Simulation summary

With DFT-PBEsol, we obtain for a (100) slab of LaSnSe (lanthanum tin selenide) (No. 129) (film thickness 16.7 Å) an E_surf of 0.9 J/m².

Calculations on intermetallic LaAg3Al(100) surface (No. 107) (film thickness 4.3 Å) with HSEsol (remark: doubtful: it includes the strain energy of another functional's geometry) yield an E_surf of 1.1 J/m².